DFT results

Crystal; Symmetry; Case; Functional; Remark; Lowest resonant phonon-scattering frequency (sharp or broad, from the scattering phase shifts) [THz]
ZnInGaO4; R3m, no. 160; niobium-on-zinc substitution (NbZn), ordered model, charge +3; PBEsol (partly with r²SCAN force constants) + T-matrix; "not checked against measurements; the defect's scattering is probably a little low; a charged defect's resonance can depend on the cell's size; the real, disordered material conducts heat much less well"; 1.9
cubic BAs; F-43m, no. 216; iron-on-boron substitution (FeB), neutral, 1 unpaired electron; PBEsol (partly with r²SCAN force constants) + T-matrix; "not checked against measurements; leaves out scattering by the defect's spin or reorientation; rough, as its spin state depends on the k-points"; 1.8